Calculated properties

Q: What does RPBE//r²SCAN+rVV10 give for the reaction B(CH3)3(g) → B(CH3)2* + CH3* (dissociative adsorption; the two halves go to the two atoms of one dimer) at whichever two nearby dimer atoms give the lowest path (bare Ge and bare Ge) on bare Ge(001)-2×1 surface (2.56 nm² simulation cell) (remark: r2SCAN+rVV10 missed its lab check on barriers)?
A: The activation energy with respect to the adsorbed reactant is 0.79 eV, the saddle-point energy relative to the separated reactants is 1.04 eV, the reverse reaction barrier is 1.33 eV and the overall kinetic barrier (largest cumulative energy climb between any state and a later one) is 1.04 eV.